Calculated properties

Crystal; Space group; experiment; Method; Remark; Formation enthalpy [eV/atom]
SrGdBi3; Pnna; -; PBE+U; -; -0.7
monoclinic hafnium silicate; P2_1, no. 4; HfSiO4 (hafnon (zircon structure), I41/amd): formation enthalpy = -2050.6 kJ/mol, or -3.5422 eV/atom (298 K, drop solution calorimetry); MACE-MPA-0 (machine-learned potential); -; -3.1
HfSi2C3; P3m1; -; DFT (PBE); -; -0.1
monoclinic GeSi2Sb4; P2_1/m, no. 11; -; DFT (PBE); -; 0.3
tetragonal CoRu3Ni2Si3; I-4m2, no. 119; -; DFT (PBEsol); -; 0.0
rhombohedral InGa6P2Sb5; R3m, no. 160; -; DFT (PBEsol); -; -0.1
damiaoite (PtIn2); -; -; DFT (PBE); -; -0.5
trigonal MoReS4; P-3m1, no. 164; -; PBE+D3(BJ); -; -0.7
rhombohedral KLiTa2O6; R3, no. 146; -; revPBE; -; -2.7
Ru2Co2PtAl5; P4mm; -; MACE-MPA-0 (machine-learned potential); -; -0.7
monoclinic Y4O3S3; P2/m, no. 10; -; SevenNet-l3i5 (machine-learned potential); -; -2.6
monoclinic V3Mn3Sn2; Pm, no. 6; -; SCAN; doubtful: it includes the strain energy of another functional's geometry; -0.1
monoclinic VNbSi4; C2/m, no. 12; -; SevenNet-0 (machine-learned potential); -; -0.4
rhombohedral SrSnPCl; R3m, no. 160; -; PET-OMat-S (machine-learned potential); doubtful: it relaxed to a cell whose proportions differ from the given one's by over 8%; -1.3
orthorhombic ZrVTi2Si4; Pmm2, no. 25; -; SevenNet-l3i5 (machine-learned potential); doubtful: it relaxed to a cell whose proportions differ from the given one's by over 8%; -0.5
rhombohedral Sc2Se2Te; R3m, no. 160; -; optB88-vdW; -; -1.6